DFT-r2SCAN predicts that ScV2Al4 (I4/mmm) has a bulk modulus B_0 of 109 GPa.
r²SCAN+rVV10 gives La4Bi2O (I4mm) a bulk modulus B_0 of 61 GPa.
DFT-PBEsol gives anti-CdI2-type Ti2O a bulk modulus B_0 of 198 GPa.
DFT-r2SCAN predicts that LiEuCu2Ge2 (P-3m1) has a bulk modulus B_0 of 72 GPa.
DFT-PBEsol gives BaAl3Si (I4mm) a bulk modulus B_0 of 60 GPa.
r²SCAN+rVV10 predicts that Ni3Sn-type Ti3In has a bulk modulus B_0 of 119 GPa.
DFT-r2SCAN gives Sr2Cu2ZnO2S2 (I4/mmm) a bulk modulus B_0 of 88 GPa.
DFT-r2SCAN predicts that BaRh2B2 (I4/mmm) has a bulk modulus B_0 of 98 GPa.
DFT-r2SCAN predicts that ScSiO3 (P-31m) has a bulk modulus B_0 of 137 GPa.
r²SCAN+rVV10 predicts that Mg3Pd3Zn2 (R3m) has a bulk modulus B_0 of 105 GPa.
DFT-r2SCAN predicts that YAu4Si2 (Cmmm) has a bulk modulus B_0 of 124 GPa.
r²SCAN+rVV10 gives Cd3ClF5 (P2/m) a bulk modulus B_0 of 86 GPa.
r²SCAN+D4 gives Ta2NbTe6 (Cm) a bulk modulus B_0 of 37 GPa.
DFT-r2SCAN predicts that Sc2AsSe (R-3m) has a bulk modulus B_0 of 88 GPa.
DFT-r2SCAN gives Ge2Se3 (R-3m) a bulk modulus B_0 of 28 GPa.
DFT-r2SCAN gives Na2GeOS2 (Cmc2_1) a bulk modulus B_0 of 33 GPa.